According to MACE-MPA-0 (machine-learned potential), monoclinic hafnium oxide has a formation energy of -3.7 eV/atom. As measured, it has a formation enthalpy of -1144.7 kJ/mol (monoclinic, 298 K). According to PBEsol, Hf4Ta3NbRe4 (space group P2/m) has a formation energy of -0.3 eV/atom. At the PBE+D3(BJ) level, NbMoSe₄ (space group Pmmn, orthorhombic) shows a formation energy of -0.8 eV/atom. At the optB88-vdW level, TiPt₂S₂Se₄ (space group P3m1, trigonal) (remark: doubtful: it includes the strain energy of another functional's geometry) shows a formation energy of -0.7 eV/atom. At the PET-OMat-S (machine-learned potential) level, Sn₃Si₂CGe₄ (space group Imm2, orthorhombic) shows a formation energy of 0.2 eV/atom. At the PBE+D3 level, LaBiAl₂O₆ (space group R3, rhombohedral) (remark: doubtful: it includes the strain energy of another functional's geometry) shows a formation energy of -2.7 eV/atom. According to PET-OMat-S (machine-learned potential), calcium carbide-II (space group C2/c, monoclinic) has a formation energy of -0.1 eV/atom. In the lab, CaC2 (C11, I4/mmm) shows a formation enthalpy of -59.8 kJ/mol (298 K). At the PBEsol level, Ni₆CuAu₅ (space group Pmm2, orthorhombic) shows a formation energy of 0.2 eV/atom. According to r²SCAN, TiNbB₄ (space group Immm, orthorhombic) (remark: doubtful: it includes the strain energy of another functional's geometry) has a formation energy of -0.9 eV/atom. At the PBE+D3(BJ) level, HfPtS₄ (space group P2/m, monoclinic) shows a formation energy of -1.0 eV/atom. According to optB88-vdW, a 2D form of ZnTiSb₂ (space group R3m, rhombohedral) (1L) (remark: doubtful: it includes the strain energy of another functional's geometry) has a formation energy of 0.1 eV/atom. According to PBE, Mg₃Ru₂ (space group P4₁32, cubic) has a formation energy of -0.1 eV/atom. At the r²SCAN level, HfTi2VO8 (space group P2) (remark: doubtful: it includes the strain energy of another functional's geometry) shows a formation energy of -3.2 eV/atom. At the r2SCAN+D3(BJ) level, KRb₃Se₂Br₆Cl₆ (space group R3m, rhombohedral) shows a formation energy of -1.3 eV/atom. According to PBE, HfNbO₄ (space group Pmmn, orthorhombic) has a formation energy of -2.8 eV/atom. At the r²SCAN level, Y₂BiSb₃O₈Br₂ (space group I4mm, tetragonal) shows a formation energy of -2.2 eV/atom. According to MACE-MPA-0 (machine-learned potential), Ta2WCo9 (space group R-3m) has a formation energy of -0.2 eV/atom. According to r2SCAN+D3(BJ), a 2D form of WReS₄ (space group C2/m, monoclinic) (1L) has a formation energy of -0.6 eV/atom. At the PW91 level, CdHgS₂ (space group P3m1, trigonal) (remark: doubtful: it includes the strain energy of another functional's geometry) shows a formation energy of -0.4 eV/atom. According to PBE, SnCO₄ (space group I4̄, tetragonal) has a formation energy of -1.2 eV/atom. According to vdW-DF-C09, a 2D form of WMoO₆ (space group Pm, monoclinic) (1L) has a formation energy of -2.1 eV/atom. At the PBE level, Na₂Li₂SeS₃ (space group P3m1, trigonal) shows a formation energy of -0.9 eV/atom. According to PBEsol, Ga₂Al₂P₃As (space group Pm, monoclinic) has a formation energy of -0.5 eV/atom. At the SevenNet-l3i5 (machine-learned potential) level, Mg₂Pt₃O₈ (space group R3̄m, rhombohedral) shows a formation energy of -1.2 eV/atom. At the LDA level, SnGe2Si5 (space group Amm2) shows a formation energy of 0.1 eV/atom. At the SevenNet-l3i5 (machine-learned potential) level, CrNi₂S₄ (space group Fd3̄m, cubic) shows a formation energy of -0.4 eV/atom. At the PBE level, In₄GaBAl₂Sb₈ (space group Cm, monoclinic) shows a formation energy of 0.0 eV/atom. According to r²SCAN, HfZrTi6O16 (space group Pmmm) has a formation energy of -3.5 eV/atom. According to MACE-MPA-0 (machine-learned potential), boron suboxide (space group R3̄m, rhombohedral) has a formation energy of -0.8 eV/atom. At the PET-MAD-S 1.6 (machine-learned potential) level, Tl3SiF7 (space group P4/mbm) shows a formation energy of -2.7 eV/atom. According to PBEsol, HfZrH₄ (space group C2/m, monoclinic) has a formation energy of -0.7 eV/atom. At the PBE level, rocksalt zirconium nitride (remark: doubtful: it includes the strain energy of another functional's geometry) shows a formation energy of -1.8 eV/atom. Experimentally, ZrN (Fm-3m) has a formation enthalpy of -87 kcal/mol (298 K).